DFT results

orthorhombic Ti₂TaGe₃ (titanium tantalum germanide) [Pmmm, no. 47] was studied in r2SCAN, where its density of states within about 0.2 eV of the Fermi energy equals 0.649 states/eV per atom and its product of resistivity and electron mean free path, averaged over directions equals 9.454 10⁻¹⁶ Ω m².
Within r2SCAN, CdSiPBi [I212121] is found to have a ρ_calc of 5.918 g/cm³, an average nearest-neighbor distance of 2.474 Å, a cell parameter a of 5.875 Å, a b lattice parameter of 6.255 Å, a unit-cell parameter c of 11.62 Å and a mean interatomic distance between silicon and its 2 nearest neighbouring atoms of 2.300 Å.
Within PBEsol, tetragonal LaGe₂NbO₈ [I4̄, no. 82] (remark: without LO-TO splitting) is found to have a highest optical phonon frequency at Γ of 752 1/cm.
chalcopyrite BeGeP₂ was studied in PBEsol, where its polycrystalline shear modulus in the Voigt-Reuss-Hill approximation equals 65.61 GPa, its Young's modulus E in the Hill approximation equals 158.2 GPa, its elastic constant C11 equals 153.8 GPa, its elastic constant C12 equals 57.41 GPa, its elastic constant C13 equals 56.47 GPa and its elastic constant C33 equals 157.5 GPa.
orthorhombic MnFe₂Ge₃ (manganese iron germanide) [Cmmm, no. 65] was studied in vdW-DF-cx (remark: doubtful: it includes the strain energy of another functional's geometry), where its enthalpy of formation equals -0.2 eV atom⁻¹.
Within HSE06, hexagonal CsLuSe₂ (cesium lutetium selenide) [P6₃/mmc, no. 194] (keeping the CsLuS₂ lattice) is found to have a calculated smallest direct gap of 3.348 eV.
Within r2SCAN, trigonal TiMo₃Si₂C₆ [P3m1, no. 156] (+1.5% uniaxial deformation along [0001]) is found to have a lowest ω_opt(Γ) (< 0 if imaginary) of 48.97 1/cm.
Within r2SCAN, monoclinic Au-Ag-Sn compound AuAg₂Sn [C2/m, no. 12] is found to have a density of states within about 0.4 eV of the Fermi energy of 0.298 states/eV per atom.